Computed values

Task: estimate the DFT (LDA) result for the (1 1 0) facet of indium(III) phosphide (8.2 Å thick).
Answer: mean distance to the nearest neighbour 2.500 Å, distance between the film's outermost nuclei 6.670 Å and shortest distance between two atoms 2.489 Å

Task: estimate the DFT (PBEsol) result for the (1 0 0) facet of WPtPd (Imm2) (5.5 Å thick).
Answer: mean distance to the nearest neighbour 2.553 Å, distance between the film's outermost nuclei 4.303 Å and shortest distance between two atoms 2.491 Å

Q: What does PBE+D3(BJ) give for a sheet of VSSe (P3m1) (1L) (remark: doubtful)?
A: The mean distance to the nearest neighbour is 2.387 Å, the height between the outermost atoms is 3.067 Å and the lattice constant a is 3.219 Å.

Task: estimate the DFT (PBE) result for the (112̄0) facet of PbSnBi₂ (P3m1) (7.6 Å thick).
Answer: mean distance to the nearest neighbour 3.108 Å, distance between the film's outermost nuclei 5.126 Å and shortest distance between two atoms 3.068 Å

Q: What does DFT (PBE) give for the (11-20) surface of CoNiAs2 (P-3m1) (7.2 Å film)?
A: The mean distance to the nearest neighbour is 2.329 Å, the distance between the film's outermost nuclei is 5.753 Å and the shortest distance between two atoms is 2.257 Å.

Q: What does DFT (PBEsol) give for the (010) surface of FeCoNi (Imm2) (3.5 Å film)?
A: The mean distance to the nearest neighbour is 2.382 Å, the distance between the film's outermost nuclei is 1.660 Å and the shortest distance between two atoms is 2.378 Å.

Q: What does DFT (PBE) give for the (1 1 0) facet of C1b MnPtSb (11.0 Å thick)?
A: The mean distance to the nearest neighbour is 2.641 Å, the distance between the film's outermost nuclei is 9.195 Å and the shortest distance between two atoms is 2.536 Å.

Task: estimate the DFT (PBEsol) result for a (110) film of PtAl (around 13 angstroms thick, outermost aluminum swapped out for manganese).
Answer: mean distance to the nearest neighbour 2.583 Å, height between the outermost atoms 11.09 Å and distance from a replaced site to the nearest atom of the rest of the film 2.664 Å

Q: What does DFT (PBEsol) give for the (112̄0) facet of PtCoO₂ delafossite (7.0 Å thick)?
A: The mean distance to the nearest neighbour is 1.885 Å, the distance between the film's outermost nuclei is 5.582 Å and the shortest distance between two atoms is 1.838 Å.

Task: estimate the DFT (PBE) result for the (101̄0) facet of MoRuP (P6̄2m) (15.7 Å thick).
Answer: mean distance to the nearest neighbour 2.353 Å, distance between the film's outermost nuclei 14.26 Å and shortest distance between two atoms 2.241 Å

Q: What does DFT (PBEsol) give for a (001) film of WSi2 (about 8 Å thick, with Ge for the outermost Si)?
A: The mean distance to the nearest neighbour is 2.610 Å, the height between the outermost atoms is 6.736 Å and the distance from a replaced site to the nearest atom of the rest of the film is 2.700 Å.

Q: What does DFT (PBEsol) give for the (0 1 0) facet of Sn₄GeS₃Te₂ (R3m) (8.3 Å thick)?
A: The mean distance to the nearest neighbour is 2.669 Å, the distance between the film's outermost nuclei is 6.798 Å and the shortest distance between two atoms is 2.398 Å.

Q: What does DFT (PBEsol) give for the (1 1 0) facet of rocksalt tantalum monocarbide (Fm3̄m) (6.3 Å thick)?
A: The mean distance to the nearest neighbour is 2.127 Å, the distance between the film's outermost nuclei is 4.725 Å and the shortest distance between two atoms is 2.085 Å.

Q: What does DFT (PBE) give for the (0001) facet of hexagonal close-packed nickel (6.1 Å thick)?
A: The mean distance to the nearest neighbour is 2.473 Å, the distance between the film's outermost nuclei is 4.031 Å and the shortest distance between two atoms is 2.473 Å.

Task: estimate the DFT (PBE) result for the (0 1 0) facet of AuCuSn₈ (C222) (11.7 Å thick).
Answer: mean distance to the nearest neighbour 2.787 Å, distance between the film's outermost nuclei 8.685 Å and shortest distance between two atoms 2.730 Å

Task: estimate the DFT (PBE) result for the (0 0 1) facet of NiAl₂ (Immm) (8.0 Å thick).
Answer: mean distance to the nearest neighbour 2.571 Å, distance between the film's outermost nuclei 6.726 Å and shortest distance between two atoms 2.556 Å

Task: estimate the rVV10 result for a sheet of GeGaSbTe4 (R3m) (2 layers).
Answer: mean distance to the nearest neighbour 2.916 Å, height between the outermost atoms 25.01 Å and mean spacing of the layers 13.90 Å

Q: What does PBE+D3(BJ) give for a sheet of 1T-PtSSe (thickness of 5 layers)?
A: The mean distance to the nearest neighbour is 2.451 Å, the height between the outermost atoms is 21.55 Å and the mean spacing of the layers is 4.754 Å.

Q: What does DFT (PBEsol) give for the (100) surface of NaLiGa2Te4 (I-4) (16.9 Å film)?
A: The mean distance to the nearest neighbour is 2.663 Å, the distance between the film's outermost nuclei is 16.77 Å and the shortest distance between two atoms is 2.518 Å.

Task: estimate the DFT (PBE) result for the (101̄0) facet of δ′-niobium mononitride (P6₃/mmc) (10.3 Å thick).
Answer: mean distance to the nearest neighbour 2.170 Å, distance between the film's outermost nuclei 9.083 Å and shortest distance between two atoms 2.134 Å

Task: estimate the DFT (PBE) result for the (112̄0) facet of GaAlAs₂ (P3m1) (8.1 Å thick).
Answer: mean distance to the nearest neighbour 2.457 Å, distance between the film's outermost nuclei 6.543 Å and shortest distance between two atoms 2.427 Å

Q: What does DFT (PBE) give for the (0 1 0) facet of zinc metatitanate (Pna2₁) (5.1 Å thick)?
A: The mean distance to the nearest neighbour is 1.860 Å, the distance between the film's outermost nuclei is 4.168 Å and the shortest distance between two atoms is 1.753 Å.

Task: estimate the DFT (PBEsol) result for the (1 0 0) facet of TiNbO₄ (I4̄m2) (3.9 Å thick).
Answer: mean distance to the nearest neighbour 1.869 Å, distance between the film's outermost nuclei 2.318 Å and shortest distance between two atoms 1.788 Å

Q: What does DFT (PBEsol) give for the (0 1 0) facet of Ba₂Bi₂O₂Se₃ (C2/m) (8.3 Å thick)?
A: The mean distance to the nearest neighbour is 2.399 Å, the distance between the film's outermost nuclei is 6.455 Å and the shortest distance between two atoms is 2.072 Å.

Q: What does DFT (PBEsol) give for the (112̄0) facet of Cs₂BrCl (R3̄m) (5.0 Å thick)?
A: The mean distance to the nearest neighbour is 3.285 Å, the distance between the film's outermost nuclei is 2.460 Å and the shortest distance between two atoms is 3.241 Å.

Q: What does DFT (PBEsol) give for a (010) film of vanadia (around 12 angstroms thick, outermost oxygen swapped out for selenium)?
A: The mean distance to the nearest neighbour is 1.760 Å, the height between the outermost atoms is 11.92 Å and the distance from a replaced site to the nearest atom of the rest of the film is 2.343 Å.

Task: estimate the DFT (PBE) result for the (101̄0) facet of CoCu (P6₃/mmc) (6.5 Å thick).
Answer: mean distance to the nearest neighbour 2.443 Å, distance between the film's outermost nuclei 5.455 Å and shortest distance between two atoms 2.392 Å

Q: What does DFT (PBEsol) give for the (112̄0) facet of zinc germanium dinitride (P3m1) (7.9 Å thick)?
A: The mean distance to the nearest neighbour is 1.850 Å, the distance between the film's outermost nuclei is 6.754 Å and the shortest distance between two atoms is 1.738 Å.

Q: What does DFT (PBE) give for the (101̄0) facet of CuTiSn (P6₃mc) (11.5 Å thick)?
A: The mean distance to the nearest neighbour is 2.673 Å, the distance between the film's outermost nuclei is 10.40 Å and the shortest distance between two atoms is 2.553 Å.

Task: estimate the DFT (r2SCAN) result for the (010) surface of YGaAl2N4 (C2/m) (4.6 Å film).
Answer: mean distance to the nearest neighbour 2.004 Å, distance between the film's outermost nuclei 3.411 Å and shortest distance between two atoms 1.889 Å

Q: What does DFT (PBE) give for a (10-10) film of TaMoN₂ (around 8 angstroms thick, outermost nitrogen swapped out for carbon)?
A: The mean distance to the nearest neighbour is 2.133 Å, the height between the outermost atoms is 6.247 Å and the distance from a replaced site to the nearest atom of the rest of the film is 2.062 Å.

Q: What does DFT (PBEsol) give for the (110) surface of W (Im-3m) (11.2 Å film)?
A: The mean distance to the nearest neighbour is 2.681 Å, the distance between the film's outermost nuclei is 8.783 Å and the shortest distance between two atoms is 2.669 Å.